Q: What does DFT-r2SCAN give for SrZn2AlSi (space group Imm2)?
A: The resistivity ρ at 300 K is 14.8 uOhm cm.

Experiment gives Nb0.5Ti0.5 (alloy, Im-3m) a resistivity of 70 μΩ cm (300 K, arc-melted, cold rolled, annealed 70 h at 1000 C, water quenched).
Q: What does DFT-PBEsol give for TiNb (space group Imma) (remark: doubtful)?
A: The resistivity ρ at 300 K is 54.1 uOhm cm.

Q: What does DFT-PBEsol give for Nb4InAlC2 (space group P-6m2)?
A: The resistivity ρ at 300 K is 20.3 uOhm cm.

Q: What does DFT-PBEsol give for ZrPt5Sb (space group P4/mmm)?
A: The resistivity ρ at 300 K is 43.0 uOhm cm.